First-principles data

the reactant complex of the gas-phase protolysis Ru(CH3)Cp(CO)2 + HCOOH → Ru(HCOO)(CH3)(CO)2 + CpH, singlet
functional: ωB97X-D3(BJ)
r(Ru–C) of the scissile bond: 2.24 Å
Mayer bond order (MBO) of the Ru–C bond cleaved during the reaction: 1.95
r(H–O) of the scissile bond: 0.98 Å
Mayer bond order (MBO) of the H–O bond cleaved during the reaction: 0.90
r_Ru–O (bond formed during the reaction): 3.59 Å
ruthenium-oxygen bond order from Mayer analysis for the bond that the reaction forms: 0.00